| Crystal | Case | Theory | Remark | Result |
|---|---|---|---|---|
| gas-phase formation of MoHF5 and SiH3SiH2F from MoF6 and Si2H6 via ligand exchange | - | PW6B95-D3(BJ)//ωB97X-D3(BJ) | not checked against measurements | H(products) − H(reactants) at 298 K -2.1 kJ/mol |
| the gas-phase reaction TaEtF4 → TaHF4 + C2H4 | - | ωB97M(2)//PBE0-D3(BJ) | not checked against measurements | molar enthalpy of reaction, Δ_rH_m, at 298 K 143.0 kJ/mol |
| the gas-phase abstraction Ir(MeCp)(chd) + OH → Ir(cyclo[CH2CHCHCHCHCH])(MeCp) + H2O | chd: 1,3-cyclohexadiene | ωB97M-V//ωB97X-D3(BJ) | this method missed its lab check on transition metals' reaction enthalpies | H(products) − H(reactants) at 298 K -113.4 kJ/mol; ΔG_rxn (100 °C, 1 bar) -118.9 kJ/mol; ΔG_rxn (200 °C, 1 bar) -120.7 kJ/mol; ΔG_rxn (300 °C, 1 bar) -122.6 kJ/mol; ΔG_rxn (400 °C, 1 bar) -124.5 kJ/mol |
| gas-phase reaction Se(OEt)2 + H2O → Se(OH)(OEt) + EtOH | - | r2SCAN-D4//PBE0-D3(BJ) | not checked against measurements | molar enthalpy of reaction, Δ_rH_m, at 298 K 15.5 kJ/mol |
| gas-phase reaction YH3 + NH3 → YH2(NH2) + H2 | - | ωB97M-V//PBE0-D3(BJ) | not checked against measurements | molar enthalpy of reaction, Δ_rH_m, at 298 K -111.5 kJ/mol; ΔG_rxn at 298 K and 1 bar -107 kJ/mol; ΔG_rxn at 500 K and 1 bar -104 kJ/mol; ΔG_rxn at 700 K and 1 bar -102 kJ/mol |
| oxidative addition of H2O to Rh(acac)(CO) to form RhH(acac)(OH)(CO) in the gas phase | acac: acetylacetonate | ωB97M-V//ωB97X-D3(BJ) | this method missed its lab check on transition metals' reaction enthalpies | H(products) − H(reactants) at 298 K -25.4 kJ/mol; ΔG_rxn (100 °C, 1 bar) 31.1 kJ/mol; ΔG_rxn (200 °C, 1 bar) 46.2 kJ/mol; ΔG_rxn (300 °C, 1 bar) 61.1 kJ/mol; ΔG_rxn (400 °C, 1 bar) 75.9 kJ/mol |
| gas-phase reaction SnEtCl3 → SnHCl3 + C2H4 | - | PBE0-D3(BJ) | not checked against measurements | molar enthalpy of reaction, Δ_rH_m, at 298 K 147.1 kJ/mol; reaction entropy at 298 K and 1 bar 142 J/(mol K) |
| gas-phase reaction Pt(CH3)3Cp → Pt(CH3)3 + Cp | - | rev-vdW-DF2//PBE0-D3(BJ) | not checked against measurements | 298 K enthalpy of reaction 284.5 kJ/mol |